PBEsol run on cotunnite (PbCl₂), +1.5% biaxial strain in the (001) plane finished: calculated band gap = 3.7 eV [experiment: unstrained PbCl2 (orthorhombic, Pnma): band gap 4.88 eV (298 K)]
PBE run on Ga₂CO (P3m1) finished: lowest optical phonon at the zone centre (negative if imaginary) = 113.4 cm⁻¹